{"formula": "monoclinic MnFeP2S6", "sg": "C2", "xc": "rev-vdW-DF2", "N(E) within ~0.2 eV of EF [states/eV per atom]": 0.744, "near-EF spin polarization [%]": -2.31, "largest single-site spin moment (m_max) [Bohr magnetons]": 3.861}
{"formula": "(100) tetragonal PdZnAl4 surface", "sg": "I422", "case": "9.3 Å thin film", "xc": "DFT-PBE", "remark": "doubtful", "N(E) within ~0.2 eV of EF [states/eV per atom]": 0.346}
{"formula": "(100) monoclinic Au9HgSn2 surface", "sg": "C2", "case": "8.7 Å thin film", "xc": "PBE+D3(BJ)", "N(E) within ~0.2 eV of EF [states/eV per atom]": 0.318}
{"formula": "D019 Ti3Sn", "sg": "P63/mmc", "case": "(0001) surface, 7.0 Å film", "xc": "DFT-PBEsol", "N(E) within ~0.2 eV of EF [states/eV per atom]": 1.997}
{"formula": "Ni", "sg": "Fm-3m", "case": "(110) surface, 8.7 Å film", "xc": "DFT-PBEsol", "N(E) within ~0.2 eV of EF [states/eV per atom]": 1.942, "near-EF spin polarization [%]": -80.92, "largest single-site spin moment (m_max) [Bohr magnetons]": 0.771}
{"formula": "Cu2Sb-type MnAlGe", "sg": "P4/nmm", "xc": "DFT-PBEsol", "N(E) within ~0.2 eV of EF [states/eV per atom]": 0.538, "near-EF spin polarization [%]": -52.13, "largest single-site spin moment (m_max) [Bohr magnetons]": 1.726, "measured": "ordered moment 1.7 μB (Cu2Sb type, for Mn, M(I) site)"}
{"formula": "HfPdBi", "sg": "I4mm", "case": "(110) surface, 14.3 Å film", "xc": "WC", "N(E) within ~0.2 eV of EF [states/eV per atom]": 0.717}
{"formula": "(100) orthorhombic MoGeSi surface", "sg": "Pmn2_1", "case": "3.4 Å thin film", "xc": "DFT-PBE", "N(E) within ~0.2 eV of EF [states/eV per atom]": 0.587}
{"formula": "(100) tetragonal WGe2 surface", "sg": "I4/mmm", "case": "5.0 Å thin film", "xc": "r2SCAN+rVV10", "remark": "doubtful", "N(E) within ~0.2 eV of EF [states/eV per atom]": 0.488}
{"formula": "HfNb3S8", "sg": "P-3m1", "case": "sheet, 2 layers", "xc": "optB88-vdW", "N(E) within ~0.2 eV of EF [states/eV per atom]": 0.458}
{"formula": "YIn3", "case": "(111) film, about 10 Å thick, with Mg for the outermost In", "xc": "r2SCAN+rVV10", "remark": "doubtful", "N(E) within ~0.2 eV of EF [states/eV per atom]": 0.740}
{"formula": "AuNiSn", "case": "film, in (001) orientation,, about 12 Å thick, with indium in place of the outermost tin", "xc": "DFT-PBEsol", "remark": "doubtful", "N(E) within ~0.2 eV of EF [states/eV per atom]": 0.679}
{"formula": "TiMo", "sg": "Cmmm", "xc": "DFT (LDA)", "N(E) within ~0.2 eV of EF [states/eV per atom]": 1.078, "average electron speed at the Fermi level [10⁵ m/s]": 4.963}
{"formula": "Mn3Ga", "sg": "P63/mmc", "case": "(0001) surface, 4.0 Å film", "xc": "DFT (LDA)", "N(E) within ~0.2 eV of EF [states/eV per atom]": 1.230, "near-EF spin polarization [%]": 21.62, "largest single-site spin moment (m_max) [Bohr magnetons]": 0.214}
{"formula": "hcp Re", "sg": "P6_3/mmc", "xc": "DFT (LDA)", "N(E) within ~0.2 eV of EF [states/eV per atom]": 0.784}
{"formula": "(110) tetragonal IrPtCoAl3 surface", "sg": "P4mm", "case": "4.1 Å thin film", "xc": "DFT-PBEsol", "N(E) within ~0.2 eV of EF [states/eV per atom]": 1.050}